Simulation summary

Q: What does r2SCAN meta-GGA give for the lanthanum scandium gallium telluride La₃ScGa₂Te₉ (P31m) (remark: doubtful: it includes the strain energy of another functional's geometry)?
A: The energy relative to the composition-weighted average of LaScTe₃ and LaGaTe₃ in their P3m1 forms is 1.154 meV per atom.